Calculated properties

- clean W(110), surface W atom (bonded to H and 10 W, and to 2 C of the adsorbate; 0.1 Å above the adsorbate-free surface's top heavy atom) beside intact adsorbed tricarbonyl(1,3-cyclohexadiene)ruthenium, at a coverage of 0.88/nm²: r2SCAN on r2SCAN+rVV10 geometries (remark: partly dissociated, with a bond stretched by over 18%) initial-state Bader charge of W (no core hole) 0.21 e, atoms-in-molecules (AIM) charge on W with the core vacancy present and its charge counted -0.37 e
- tetragonal Ru<sub>2</sub>Al<sub>3</sub> (space group I4/mmm), W-for-Al substitution (W<sub>Al</sub>), most favorable crystallographically distinct site: DFT (r2SCAN) Bader charge on W 0.81 e, μ(W) 0 μ_B, Ω<sub>rel</sub> 3.0 Å3, closest W-Ru contact 2.64 Å, closest W-Al contact 2.84 Å
- single W impurity in phosphosilicate glass at 1 P : 8 Si, q = +2, average of the lowest-energy sites of the cells: DFT (r2SCAN) (remark: the glass is a bond-switching model) Bader charge on the W atom 2.28 e, net spin magnetization 1.3 μ_B
- an extra W atom in amorphous Al3O3N, charge +3, mean over cells' lowest sites: DFT (r2SCAN) (remark: a learned potential made the glass) Bader charge on the W atom 1.70 e, net spin magnetization 2 μ_B
- monoclinic HfO2 (space group P21/c), interstitial W, charge +4, atom: W with 7 O at 1.96 to 2.30 Å and 1 Hf at 2.51 Å, part of the defect: DFT (r2SCAN) (remark: the ground state's spin is unsure) ground-state partial charge on tungsten from Bader analysis 2.27 e